At the rev-vdW-DF2 level, H abstraction from CH₃CH₂I* to give CH₃CHI* and H* on Ru(0001) bearing 1.3 PhEt per nm² (1.59 nm² cell, PhEt: ethylbenzene) (remark: further bonds break past the saddle) shows a C-H bond length in the transition state (breaking bond) of 1.43 Å, a magnitude of the imaginary vibrational wavenumber at the saddle point, slab kept rigid of 885 cm-1, a net QTAIM charge on the adsorbate in the transition state of -0.14 e and a zero-point vibrational energy correction to the forward reaction barrier of -0.17 eV.

At the rev-vdW-DF2 level, the surface reaction Ir(hfac)(CO)₂* -> Ir(CF₃C(O)CC(CF₃)O)(CO)₂* + H* over the (211) facet of Ir precovered with 5.5 CH₃ per nm² (1.82 nm² cell, hfac: hexafluoroacetylacetonate) shows a C-H bond length in the transition state (breaking bond) of 1.42 Å, a magnitude of the imaginary vibrational wavenumber at the saddle point, slab kept rigid of 589 cm-1, a net QTAIM charge on the adsorbate in the transition state of -0.61 e and a zero-point vibrational energy correction to the forward reaction barrier of -0.15 eV.